DFT results

r2SCAN+D3(BJ) gives monoclinic BiSbS3 (C2/m, monoclinic) (on the lattice of BiSbSe3) a calculated min. direct gap of 1.040 eV.

r2SCAN meta-GGA predicts that rhombohedral Na4BaAs2 (R-3m, rhombohedral) has a mass per unit volume of 3.337 g/cm³, a ⟨dNN⟩ of 3.017 Å, a lattice parameter a of 4.994 Å, a lattice parameter c of 26.20 Å and an average distance from the Na site to its first coordination shell of 3.146 Å.

DFT (PBEsol) gives Au8AgSi2 (C2/m) a mass per unit volume of 15.66 g/cm³, a ⟨dNN⟩ of 2.507 Å, a lattice parameter a of 14.63 Å, a b-axis length of 4.203 Å, a lattice parameter c of 6.622 Å and a cell angle beta (conventional cell) of 115.0 degrees.

r2SCAN meta-GGA predicts that tetragonal RuAl2B2 (P4/mbm, tetragonal) has an average DOS within approximately ±0.2 eV of the Fermi level of 0.214 states/eV per atom, a Voigt–Reuss–Hill shear modulus of 124.4 GPa, a VRH Young's modulus of 314.1 GPa, a C11 of 514.4 GPa, a C12 of 105.4 GPa and a C13 of 92.12 GPa.

DFT-LDA predicts that trigonal CsCdBiBr6 (P312, trigonal) has an average volume per atom of 38 Å3/atom.

HSE06+D3(BJ) gives trigonal TaPt2S2Se4 (P3m1, trigonal) (+2% uniaxial strain along [11-20], other dimensions held) an average DOS within approximately ±0.2 eV of the Fermi level of 0.190 states/eV per atom.

r2SCAN meta-GGA predicts that AlIn (Fdd2) (remark: doubtful: it includes the strain energy of another functional's geometry) has a ΔE vs. Pmma order of -20.95 meV per atom.

r2SCAN meta-GGA gives hexagonal Mg4IrPtAl2 (P-6m2, hexagonal) (-1% biaxial strain in the (0001) plane) a lattice parameter a of 4.279 Å, a lattice parameter c of 8.730 Å, a mass per unit volume of 6.459 g/cm³, a ⟨dNN⟩ of 2.658 Å, a d_min(Pt–first shell) of 2.471 Å and a distance from Pt to its farthest first-shell neighbor of 2.471 Å.

HSE06 hybrid DFT predicts that trigonal Rb3ErV2O8 (P-3m1, trigonal) (on the lattice of K3ErV2O8) has a calculated bandgap of 5.0 eV.

RPA@PBEsol gives tetragonal FeCo2In (P4/mmm, tetragonal) (remark: doubtful: it includes the strain energy of another functional's geometry) an E_f of 0.1 eV per atom.

DD-RSH-CAM gives rhombohedral Al6N5As (R3, rhombohedral) (+0.5% biaxial strain in the (0001) plane) a calculated min. direct gap of 3.433 eV.

PET-OMat-S (machine-learned potential) gives monoclinic Ga4Al4AsPSb6 (Cm, monoclinic) (at 1.5 GPa) an average volume per atom of 27 Å3/atom.

HSE06 hybrid DFT predicts that tetragonal Y2Zn2In (P4/mbm, tetragonal) (on the lattice of Y2Au2In) has an average DOS within approximately ±0.2 eV of the Fermi level of 0.460 states/eV per atom.

r2SCAN meta-GGA gives monoclinic Ni4Co4Si3Ge (Pm, monoclinic) an average volume per atom of 11 Å3/atom.

rev-vdW-DF2 predicts that trigonal W2CrSe4Te2 (P3m1, trigonal) has a calculated min. direct gap of 0.676 eV.

DFT-LDA predicts that monoclinic MnIrO4 (P2/m, monoclinic) (-1% biaxial strain in the (100) plane) has a total magnetic moment per atom of 0.4 Bohr magnetons per atom.

MACE-MPA-0 (machine-learned potential) gives tetragonal Ag4Cd5Al (P4/mmm, tetragonal) a Voigt–Reuss–Hill shear modulus of 11.27 GPa, a VRH Young's modulus of 31.81 GPa, a C11 of 81.46 GPa, a C12 of 40.76 GPa, a C13 of 54.80 GPa and a C33 of 73.71 GPa.

N12 predicts that monoclinic C6H5N3OSe (P2_1, monoclinic) (at 6 GPa) has an effective mass of electrons of 3.90 m_e.

DD-r2SCANH predicts that orthorhombic ScInAl2N4 (Cmmm, orthorhombic) has a calculated bandgap of 3.6 eV.

r2SCAN meta-GGA predicts that tetragonal CaMgTl2Al (I-4m2, tetragonal) has an average DOS within approximately ±0.2 eV of the Fermi level of 0.236 states/eV per atom.

DFT (PBEsol) predicts that trigonal GaAl2Bi3 (P3m1, trigonal) (on the lattice of GaAl2Sb3) has a Voigt–Reuss–Hill shear modulus of 21.29 GPa, a VRH Young's modulus of 57.50 GPa, a C11 of 96.74 GPa, a C12 of 49.17 GPa, a C13 of 45.81 GPa and a C33 of 101.0 GPa.

r2SCAN-L gives rock salt vanadium mononitride an average DOS within approximately ±0.2 eV of the Fermi level of 0.866 states/eV per atom and a ⟨vF⟩ of 4.143 10⁵ m/s.

SevenNet-0 (machine-learned potential) gives Nb8Cd (I4/mmm) a frequency of the lowest Γ-point optical mode (negative values denote imaginary frequencies) of 44.45 cm^-1.

HSE06 hybrid DFT predicts that rhombohedral YRhH6 (R-3m, rhombohedral) has an E_f of -0.5 eV per atom.